Calculated properties

formula, space group, functional, remark, maximum zone-center phonon frequency (no LO-TO splitting) [cm⁻¹]
KInTe2, I4/mcm, DFT (r2SCAN), without LO-TO splitting, 187